Computed values

1. bare Cu(111) substrate, ordered monolayer of the phosphonic acid C8H19O3P (R-PO(OH)2 → RPO3H* + ½ H2, R = octyl), 5.21 molecules/nm², 2 per cell: BEEF-vdW on rev-vdW-DF2 geometries (remark: this kind of calculation missed its lab check; such changes were mostly too negative) ΔΦ -1.11 eV
2. bare Mo(110) substrate, ordered monolayer of the carboxylic acid C12H24O2 (R-COOH → RCOO* + ½ H2, R = undecyl), 3.58 molecules/nm², 1 per cell: BEEF-vdW on rev-vdW-DF2 geometries (remark: this kind of calculation missed its lab check; such changes were mostly too negative; a carboxylate has bent over, and binds through its carbon too) ΔΦ -0.72 eV
3. hydroxylated α-Al2O3(0001) (15.3 bridging OH/nm²), ordered monolayer of the silanetriol C10H7F17O3Si (O-H* + R-Si(OH)3 → O-Si(OH)2R* + H2O, R = 1H,1H,2H,2H-perfluorodecyl), 2.56 molecules/nm², 1 per cell: optB88-vdW on rev-vdW-DF2 geometries (remark: this kind of calculation missed its lab check; such changes were mostly too negative; the silanes aren't cross-linked) work function shift relative to the uncoated surface, from the vacuum potential step in the absence of band bending 0.49 eV
4. bare Ru(0001) substrate, ordered monolayer of the alkyne C20H38 (R-C≡CH → RCC* + ½ H2, R = octadecyl), 4.54 molecules/nm², 2 per cell: r2SCAN+rVV10 on rev-vdW-DF2 geometries (remark: this kind of calculation missed its lab check; such changes were mostly too negative) ΔΦ -1.37 eV
5. bare monoclinic HfO2(-111), ordered monolayer of the sulfonic acid C4H10O3S (R-SO3H → RSO3* + H*, R = butyl, H* on a surface anion), 4.58 molecules per nm², 2 per cell: BEEF-vdW on rev-vdW-DF2 geometries (remark: this kind of calculation missed its lab check; such changes were mostly too negative) work function shift relative to the uncoated surface, from the vacuum potential step in the absence of band bending -0.98 eV
6. bare W(110) substrate, ordered monolayer of the phosphonic acid C10H6F17O3P (R-PO(OH)2 → RPO3* + H2, R = 1H,1H,2H,2H-perfluorodecyl), 2.83 molecules/nm², 1 per cell: optB88-vdW on rev-vdW-DF2 geometries (remark: this kind of calculation missed its lab check; such changes were mostly too negative; noisy by about 0.05 eV) ΔΦ -0.69 eV
7. adsorbate-free monoclinic WO3(001) surface, ordered monolayer of the carboxylic acid C12H24O2 (R-COOH → RCOO* + H*, R = undecyl, H* on a surface anion), 1.84 molecules/nm², 1 per cell: r2SCAN+rVV10 on rev-vdW-DF2 geometries (remark: this kind of calculation missed its lab check; such changes were mostly too negative; protons moved, so the layer isn't quite the equation's product) work function shift relative to the uncoated surface, from the vacuum potential step in the absence of band bending -1.31 eV
8. uncoated Cu2O(111) substrate, ordered monolayer of the amine C4H11N (R-NH2 → RNH2*, R = butyl), 3.23 molecules/nm², 1 per cell: optB88-vdW on rev-vdW-DF2 geometries (remark: this kind of calculation missed its lab check; such changes were mostly too negative; a non-stoichiometric surface may be more stable; includes a rearrangement of the surface) work function shift relative to the uncoated surface, from the vacuum potential step in the absence of band bending -2.48 eV
9. TiO2(101) (anatase, clean surface), ordered monolayer of the thiol C10H5F17S (R-SH → RS* + H*, R = 1H,1H,2H,2H-perfluorodecyl, H* on a surface anion), 3.45 molecules/nm², 2 per cell: optB88-vdW on rev-vdW-DF2 geometries (remark: this kind of calculation missed its lab check; such changes were mostly too negative; protons moved, so the layer isn't quite the equation's product) work function shift relative to the uncoated surface, from the vacuum potential step in the absence of band bending 0.25 eV